DFT results

Co₂Cu₃NiAl₆ (Pm) by r²SCAN => mean distance from Co to its 8 nearest neighbours 2.463 Å, mean distance from Cu to its 8 nearest neighbours 2.537 Å
PdNiSn (P2₁/m), (001) facet, 12.4 Å thin film by r²SCAN => density of states within about 0.2 eV of the Fermi level 0.392 states/eV per atom